- zinc-blende CSi, uniaxial strain ε = -3% along [001]: PET-OMAD-S (machine-learned potential) energy difference ΔE with respect to the unstrained lattice 8.390 meV per atom, uniaxial stress (+ tensile, − compressive) -8.466 GPa
- Li2O (#225), (111)-plane biaxial strain: +2.4%: r2SCAN energy difference ΔE with respect to the unstrained lattice 2.552 meV per atom, ⟨σ_∥⟩ (tension positive) 3.741 GPa